When MgSiO$_3$ (space group C2/m) ((001) biaxial strain, ε$_∥$ = +2%, ε$_⊥$ = 0) is calculated with DFT (PBEsol) (remark: doubtful), the hole mass (harmonic mean over directions) is 5.573 m_e. We ran DFT (PBEsol) on In$_2$GaAl$_3$P$_6$ (space group P$\bar{4}$m2) ((110) biaxial strain, ε$_∥$ = -3%, ε$_⊥$ = 0) and found that its hole mass (harmonic mean over directions) is 0.273 m_e, its energy relative to the unstrained cell is 23.29 meV/atom and its mean in-plane stress, positive in tension is -6.044 GPa. When K$_5$AuO$_2$I$_2$ (space group Pbam) (pressure: 2 GPa) is calculated with DFT (PBEsol) (remark: doubtful: the result may have an error that comes from the set-up or the analysis), the hole mass (harmonic mean over directions) is 4.316 m_e. When InS (space group C2/m) (at the lattice parameters of InSe) is calculated with PBE+D3(BJ), the hole mass (harmonic mean over directions) is 0.426 m_e. We ran DFT (LDA) on In$_5$ScN$_6$ (space group P31m) and found that its hole mass (harmonic mean over directions) is 0.388 m_e. We ran DFT (r2SCAN) on LuTa$_3$O$_9$ (space group P2$_1$/m) (-2.25% (100) biaxial strain) (remark: doubtful) and found that its hole mass (harmonic mean over directions) is 1.785 m_e. We ran PBE+D3(BJ) on W2Mo2SSe7 (space group Pm) (+1.5% biaxial strain in the (001) plane) and found that its hole mass (harmonic mean over directions) is 0.784 m_e, its energy relative to the unstrained cell is 5.862 meV/atom and its mean in-plane stress, positive in tension is 3.326 GPa. We ran AM05 on CO2 (space group P6222) (remark: doubtful) and found that its hole mass (harmonic mean over directions) is 1.671 m_e. When cubic LaAlO$_3$ (+1.6% (001) biaxial strain) is calculated with r²SCAN+D4 (remark: doubtful), the hole mass (harmonic mean over directions) is 0.919 m_e. When Ge3Si3N8 (space group Imm2) is calculated with DFT (r2SCAN), the hole mass (harmonic mean over directions) is 0.764 m_e. When Cs$_2$LiAgCl$_4$ (space group P4mm) is calculated with rSCAN, the hole mass (harmonic mean over directions) is 1.615 m_e. When ScCu$_2$InO$_4$ (space group C2/m) is calculated with WC (remark: doubtful), the hole mass (harmonic mean over directions) is 3.277 m_e. When Sb$_2$AsPO$_{10}$ (space group C2) (uniaxial strain ∥ [001]: -1.5%) is calculated with DFT (PBE), the hole mass (harmonic mean over directions) is 2.284 m_e, the energy relative to the unstrained cell is 2.352 meV/atom and the uniaxial stress, positive in tension is -3.372 GPa. Measurements on unstrained Te (P3121) find a hole mass of 0.19 m_e (density-of-states). When Te-I (+1% (0001) biaxial strain) is calculated with DFT (r2SCAN), the hole mass (harmonic mean over directions) is 0.368 m_e, the energy relative to the unstrained cell is 0.343 meV/atom and the mean in-plane stress, positive in tension is 0.148 GPa. We ran DFT (PBE) on YZrNO$_2$ (space group Pmma) and found that its hole mass (harmonic mean over directions) is 0.496 m_e. We ran TPSS on PbGeSi$_4$N$_8$ (space group R3m) and found that its hole mass (harmonic mean over directions) is 0.957 m_e.